{"compound": "HfTaMoAu", "space_group": "P4/nmm", "method": "a learned potential, on a structure that the potential relaxed and DFT didn't", "MLIP-relaxed volume (no DFT relaxation) [Å^3/atom]": 17.68, "E_f (MLIP energy and geometry, not DFT-relaxed) [eV atom⁻¹]": -0.249, "machine-learned force field energy above the hull of competing phases (MLFF-optimised geometry, not optimised by DFT) [meV per atom]": 123}
{"compound": "SrPdBi2", "space_group": "P21/m", "method": "a learned potential, on a structure that the potential relaxed and DFT didn't", "MLIP-relaxed volume (no DFT relaxation) [Å^3/atom]": 27.73, "E_f (MLIP energy and geometry, not DFT-relaxed) [eV atom⁻¹]": -0.648, "machine-learned force field energy above the hull of competing phases (MLFF-optimised geometry, not optimised by DFT) [meV per atom]": 19}